1. KH2Br (Pmmn, No. 59): r2SCAN + SOC valence spin splitting 0.00 meV, valence spin splitting coefficient α 0.00 eV Å, conduction spin splitting 0.00 meV, conduction spin splitting coefficient α 0.00 eV Å
2. Ba2Te3 (P-1, No. 2): r2SCAN + SOC valence spin splitting 0.00 meV, valence spin splitting coefficient α 0.00 eV Å, conduction spin splitting 0.00 meV, conduction spin splitting coefficient α 0.00 eV Å
3. C12H16O7 (P-1, No. 2): r2SCAN + SOC valence spin splitting 0.00 meV, valence spin splitting coefficient α 0.00 eV Å, conduction spin splitting 0.00 meV, conduction spin splitting coefficient α 0.00 eV Å
4. NaAuF4 (sodium tetrafluoroaurate(III)) (I4/mcm, No. 140): r2SCAN + SOC valence spin splitting 0.00 meV, valence spin splitting coefficient α 0.00 eV Å, conduction spin splitting 0.00 meV, conduction spin splitting coefficient α 0.00 eV Å
5. MgCa3Br8 (R-3m, No. 166): r2SCAN + SOC valence spin splitting 0.00 meV, valence spin splitting coefficient α 0.00 eV Å, conduction spin splitting 0.00 meV, conduction spin splitting coefficient α 0.00 eV Å
6. PaBa2P3 (C2/m, No. 12): r2SCAN + SOC valence spin splitting 0.00 meV, valence spin splitting coefficient α 0.00 eV Å, conduction spin splitting 0.00 meV, conduction spin splitting coefficient α 0.00 eV Å
7. PtS2 (platinum disulphide) (Pnma, No. 62): r2SCAN + SOC valence spin splitting 0.00 meV, valence spin splitting coefficient α 0.00 eV Å, conduction spin splitting 0.00 meV, conduction spin splitting coefficient α 0.00 eV Å
8. Bi2TeO6 (P2_1/c, No. 14): r2SCAN + SOC valence spin splitting 0.00 meV, valence spin splitting coefficient α 0.00 eV Å, conduction spin splitting 0.00 meV, conduction spin splitting coefficient α 0.00 eV Å
9. Al2CO (aluminium monoxycarbide) (I-42d, No. 122): r2SCAN + SOC valence spin splitting 1 meV, conduction spin splitting 0.00 meV
10. C8H16Ag2N8Pt (P-1, No. 2): r2SCAN + SOC valence spin splitting 0.00 meV, valence spin splitting coefficient α 0.00 eV Å, conduction spin splitting 0.00 meV, conduction spin splitting coefficient α 0.00 eV Å
11. BiIrP (P2_1/c, No. 14): r2SCAN + SOC valence spin splitting 0.00 meV, valence spin splitting coefficient α 0.00 eV Å, conduction spin splitting 0.00 meV, conduction spin splitting coefficient α 0.00 eV Å
12. CsPbPSe4 (Pnma): r2SCAN + SOC valence spin splitting 0.00 meV, valence spin splitting coefficient α 0.00 eV Å, conduction spin splitting 0.00 meV, conduction spin splitting coefficient α 0.00 eV Å
13. InRb5Br6 (C2/m, No. 12): r2SCAN + SOC valence spin splitting 0.00 meV, valence spin splitting coefficient α 0.00 eV Å, conduction spin splitting 0.00 meV, conduction spin splitting coefficient α 0.00 eV Å
14. PaLaBa2As4 (P2/m, No. 10): r2SCAN + SOC valence spin splitting 0.00 meV, valence spin splitting coefficient α 0.00 eV Å, conduction spin splitting 0.00 meV, conduction spin splitting coefficient α 0.00 eV Å
15. PtGeF6 (C2/m, No. 12): r2SCAN + SOC valence spin splitting 0.00 meV, valence spin splitting coefficient α 0.00 eV Å, conduction spin splitting 0.00 meV, conduction spin splitting coefficient α 0.00 eV Å
16. NaRb3Cs4Cl8 (R-3m, No. 166): r2SCAN + SOC valence spin splitting 0.00 meV, valence spin splitting coefficient α 0.00 eV Å, conduction spin splitting 0.00 meV, conduction spin splitting coefficient α 0.00 eV Å
17. Bi2Sr5Te2S6 (P-3m1, No. 164): r2SCAN + SOC valence spin splitting 0.00 meV, valence spin splitting coefficient α 0.00 eV Å, conduction spin splitting 0.00 meV, conduction spin splitting coefficient α 0.00 eV Å
18. PbNa2GeCl6 (R3, No. 146): r2SCAN + SOC valence spin splitting 12 meV, valence spin splitting coefficient α 0.21 eV Å, conduction spin splitting 140 meV, conduction spin splitting coefficient α 0.80 eV Å
19. AlMgRbF6 (Imma, No. 74): r2SCAN + SOC valence spin splitting 0.00 meV, valence spin splitting coefficient α 0.00 eV Å, conduction spin splitting 0.00 meV, conduction spin splitting coefficient α 0.00 eV Å
20. ordered Ba0.5Ca2.5As2 (C2/m, No. 12): r2SCAN + SOC valence spin splitting 0.00 meV, valence spin splitting coefficient α 0.00 eV Å, conduction spin splitting 0.00 meV, conduction spin splitting coefficient α 0.00 eV Å
21. C11H12N2OS (P-1, No. 2): r2SCAN + SOC valence spin splitting 0.00 meV, valence spin splitting coefficient α 0.00 eV Å, conduction spin splitting 0.00 meV, conduction spin splitting coefficient α 0.00 eV Å
22. Al2MgI8 (C2/m, No. 12): r2SCAN + SOC valence spin splitting 0.00 meV, valence spin splitting coefficient α 0.00 eV Å, conduction spin splitting 0.00 meV, conduction spin splitting coefficient α 0.00 eV Å
23. ZrAg2SeS2 (C2/m, No. 12): r2SCAN + SOC valence spin splitting 0.00 meV, valence spin splitting coefficient α 0.00 eV Å, conduction spin splitting 0.00 meV, conduction spin splitting coefficient α 0.00 eV Å
24. C20H20N2O8Zn (P-1, No. 2): r2SCAN + SOC valence spin splitting 0.00 meV, valence spin splitting coefficient α 0.00 eV Å, conduction spin splitting 0.00 meV, conduction spin splitting coefficient α 0.00 eV Å